* monoclinic Cd5ZnO6 (space group No. 12), La atom occupying a Cd lattice site: a hydrogen-like model (on r2SCAN's band mass) (remark: a hydrogen-like estimate) distance of the deepest charge transition level from the closer band edge, calculated with HSE06 0.00 eV, EC − ED for La (HSE06) 0.00 eV
* Cd5Te4S (space group R3m), Cl on Te's site: a hydrogen-like model (on r2SCAN+rVV10's band mass) (remark: a hydrogen-like estimate) distance of the deepest charge transition level from the closer band edge, calculated with HSE06 0.02 eV, EC − ED for Cl (HSE06) 0.02 eV
* trigonal Ga2Al7As9 (space group No. 157), S atom occupying an As lattice site: a hydrogen-like model (on r2SCAN+rVV10's band mass) (remark: a hydrogen-like estimate) distance of the deepest charge transition level from the closer band edge, calculated with HSE06 0.04 eV, EC − ED for S (HSE06) 0.04 eV
* Gd2S3-type scandium oxide, F atom occupying an O lattice site: a hydrogen-like model (on r2SCAN's band mass) (remark: a hydrogen-like estimate) distance of the deepest charge transition level from the closer band edge, calculated with HSE06 0.01 eV, EC − ED for F (HSE06) 0.01 eV